Computed values

CsCl-type LaHg [Pm-3m] was studied in PBEsol, where its average DOS within approximately ±0.2 eV of the Fermi level equals 1.355 states/eV per atom, its average Fermi velocity equals 3.554 10⁵ m/s, its G_VRH equals 16.90 GPa, its isotropic Young's modulus in the Voigt–Reuss–Hill (VRH) scheme equals 46.26 GPa, its second-order elastic constant C11 equals 69.11 GPa and its second-order elastic constant C12 equals 53.37 GPa.